We ran ωB97M-V/SMD//B3LYP-D4 with no outer waters and a literature proton hydration energy on the aqueous equilibrium HP2O7³⁻ ⇌ P2O7⁴⁻ + H⁺ (ligand, in any protonation state: pyrophosphate) (remark: this method missed its lab check; the method's mean absolute error on like measurements is 3.0 log units) and found that its pKa at 25 °C is 13.8 and its standard Gibbs energy of reaction at 25 °C is 78.6 kJ/mol.

We ran HSE06 on r2SCAN geometries on an O atom (bonded to 2 In and 2 Zn at 2.05 to 2.10 Å) in a-InGaZnO (In:Ga:Zn = 4:2:3) (pristine structure from quench run 3) (remark: such values missed their lab check; a learned potential made the glass) and found that its quadrupole coupling C_Q of ¹⁷O is 3.06 MHz.

When a C atom (in C6H18HfN3; bonded to 3 H and N; one of 6 alike) of the adsorbed product of the step Hf(NMe2)4 → Hf(NMe2)3* + NMe2* on pristine (10-10)-oriented slab of wurtzite-phase ZnO (adsorbate coverage of 0.75 per nm²) is calculated with PBEsol ΔSCF on r2SCAN+rVV10 geometries (remark: its lab check passed, but had no case like this; the product may have lower forms), the core-level C 1s binding energy (from the vacuum level of the adsorbate-free surface, calibrated to one measured line) is 290.79 eV.

When the gas-phase ion-pair formation e⁻ + C3F3 → CF2C⁻ + CF⁺ + e⁻ (parent molecule: trifluoropropargyl radical) is calculated with B2GP-PLYP-D3(BJ)//ωB97X-D3(BJ) (remark: not checked against measurements), the thermochemical threshold energy at 0 K is 12.24 eV.